Within OFR2, AgRu7 (P4/mmm) is found to have a D(E) averaged from about 0.2 eV below to about 0.2 eV above EF of 1.022 states/eV per atom. Within r2SCAN+SOC, CHf6NO (P312) (uniaxial strain ∥ [1-100]: -4.5%, transverse dimensions constant) is found to have a D(E) averaged from about 0.2 eV below to about 0.2 eV above EF of 0.601 states/eV per atom. MoPtTi2 (Fm-3m) was studied in DFT-LDA, where its D(E) averaged from about 0.2 eV below to about 0.2 eV above EF equals 0.413 states/eV per atom and its mean Fermi velocity ⟨vF⟩ equals 3.327 10⁵ m/s. CTaW (Cm) was studied in HISS, where its D(E) averaged from about 0.2 eV below to about 0.2 eV above EF equals 0.270 states/eV per atom. AuLi2Si (F-43m) was studied in r²SCAN, where its D(E) averaged from about 0.2 eV below to about 0.2 eV above EF equals 0.245 states/eV per atom, its mean Fermi velocity ⟨vF⟩ equals 10.06 10⁵ m/s, its free-carrier plasma energy averaged over all directions equals 7.051 eV and its bulk resistivity × MFP, directional mean equals 10.46 10⁻¹⁶ Ω m². GeNbTi (P-62m) was studied in SOGGA, where its D(E) averaged from about 0.2 eV below to about 0.2 eV above EF equals 0.742 states/eV per atom. Within SCAN+rVV10, CaMg3 (P63/mmc) is found to have a D(E) averaged from about 0.2 eV below to about 0.2 eV above EF of 0.572 states/eV per atom. Within DFT-LDA, CSiTi2 (P4/mmm) (under uniaxial strain of -1% in the [100] direction) is found to have a D(E) averaged from about 0.2 eV below to about 0.2 eV above EF of 0.206 states/eV per atom, a mean Fermi velocity ⟨vF⟩ of 3.394 10⁵ m/s, an energy relative to the unstrained structure of 0.921 meV per atom and a stress along the uniaxial loading direction (positive for tension) of -2.316 GPa. Within r²SCAN, AuPd2SbSn (P3m1) is found to have a D(E) averaged from about 0.2 eV below to about 0.2 eV above EF of 0.364 states/eV per atom, a free-carrier plasma energy averaged over all directions of 5.437 eV, a bare in-plane plasma frequency ωp,ab of 5.599 eV, a c-axis Drude plasma frequency of 5.096 eV, a bulk resistivity × MFP, directional mean of 13.27 10⁻¹⁶ Ω m² and a resistivity–mean free path product in the basal plane of 12.64 10⁻¹⁶ Ω m². Al4Au5Hf (P4/mmm) was studied in HSE, where its D(E) averaged from about 0.2 eV below to about 0.2 eV above EF equals 0.338 states/eV per atom. Within optB88-vdW, CoPb2 (I4/mcm) is found to have a D(E) averaged from about 0.2 eV below to about 0.2 eV above EF of 0.862 states/eV per atom. Within MS2, GeNbPd (P63mc) is found to have a D(E) averaged from about 0.2 eV below to about 0.2 eV above EF of 0.627 states/eV per atom.